Pca2_1 ZrO2:(Y,Ge) with 6.25% Y and 3.12% Ge on the cation sublattice and 1.56% charge-compensating V_O on the O sublattice, stress-free, one quasi-random Zr29Y2GeO63 cell by PBEsol (remark: not checked against measurements) => lattice constant a 5.254 Å, lattice constant b 5.068 Å, lattice constant c 5.094 Å